Simulation summary

| formula | space group | system | theory | remark | result |
|---|---|---|---|---|---|
| GaAlO3 | No. 161 | -3% [0001] uniaxial strain | DFT (PBEsol) | - | a-axis lattice constant 4.922 Å; lattice constant c 12.81 Å; calculated density 5.365 g cm⁻³; ⟨dNN⟩ 1.878 Å; shortest Ga–neighbor distance in the first coordination shell 1.910 Å; maximum distance from Ga to its first-shell neighbors 2.090 Å |
| InGaN2 | No. 160 | - | PET-MAD-S 1.6 (machine-learned potential) | without LO-TO splitting | highest-frequency Γ mode without LO–TO splitting 663 1/cm |